DFT results

| Formula | Space group | Case | Theory | Mean lattice thermal conductivity in r2SCAN at 300 K [W/(m K)] | Lattice thermal conductivity in its worst direction at 300 K by the Boltzmann equation in r2SCAN [W/(m K)] | Ratio of the best direction's lattice thermal conductivity to the worst's at 300 K by the Boltzmann equation in r2SCAN | Mean width of the phonons, as a share of their frequency, at 300 K by the Boltzmann equation in r2SCAN [%] | Share of the lattice thermal conductivity that is tunnelling between modes at 300 K by the Boltzmann equation in r2SCAN [%] |
|---|---|---|---|---|---|---|---|---|
| RbB3O5 | P212121 | temperature: 300 | Boltzmann equation in r²SCAN | 1.51 | 1.10 | 1.72 | 2.8 | 22 |